crystal & space group & system & theory & remark & result \\
\hline
In2O3 & - & Be migration by the interstitial mechanism, bixbyite, charge +2 & r2SCAN & this method missed its lab check & migration barrier (in all three dimensions) 1.65 eV \\
alpha-quartz SiO2 & P3221 & C on O's site next to S on O's site & HSE06 & C_O–S_O(+3) may not be converged & binding energy (positive if they attract) (C_O(+2) + S_O(+1) → C_O–S_O(+3)) 0.73 eV \\
TaCrMn(1 1 0) surface & Imma, no. 74 & outermost layer Ta, subsurface CrMn & r2SCAN & - & work function 4.25 eV \\
Ti3Ni4Zn(0001) surface & R-3m, no. 166 & outermost layer a half-occupied layer of Zn, subsurface Ni & r2SCAN & - & work function 4.63 eV \\
Si & - & Au_{Si}-B_{Si} & r2SCAN & - & binding energy (positive if they attract) (Au_Si(+1) + B_Si(-1) → Au_Si–B_Si(0)) 0.24 eV; binding energy (positive if they attract) (Au_Si(0) + B_Si(-1) → Au_Si–B_Si(-1)) -0.09 eV; binding energy (positive if they attract) (Au_Si(-1) + B_Si(-1) → Au_Si–B_Si(-2)) -0.48 eV \\
CsNiCl3 & P63/mmc & (21-30) surface, ending in Cl over Cl, Cs and Cl, from the bulk band edges & HSE06 & - & electron affinity 3.06 eV \\
luzonite-type InGa3N4(1 1 0) surface & - & outermost layer InGaN2, subsurface N, from the bulk band edges & HSE06 & - & ionization potential 5.87 eV \\
cupromolybdite (Cu3Mo2O9) & - & (1 0 1)-oriented surface, outermost layer 2 O (out of 3 O), subsurface Cu, 2 O (out of 3 O), Mo (out of MoO), O (out of MoO), O (out of 3 O), Mo, O (out of 3 O) and O & r2SCAN & - & moment within spheres of topmost atoms (Cu) 0.67 μB \\
Mg2GeS4 & Pnma & (121) surface, ending in S over 2 S, from the bulk band edges & r2SCAN & - & ionization potential 6.88 eV \\
MgCdTeSe & R3m, no. 160 & N_{Se} & HSE06 & - & transition level above valence band (0/-1) 0.11 eV; transition level below conduction band (0/-1) 1.72 eV \\
Al4CO4 & Cmc2_1, no. 36 & O_{C} & r2SCAN with HSE06 band edges & - & transition level above valence band (+2/+1) 2.99 eV; transition level below conduction band (+2/+1) 2.19 eV; transition level above valence band (+1/0) 3.03 eV; transition level below conduction band (+1/0) 2.16 eV; transition level above valence band (0/-1) 4.96 eV; transition level below conduction band (0/-1) 0.23 eV \\
HfSiO4 & I41/amd & F on O's site next to a vacancy of O & HSE06 & - & transition level above valence band (-2/-3) 6.74 eV; transition level below conduction band (-2/-3) 0.50 eV \\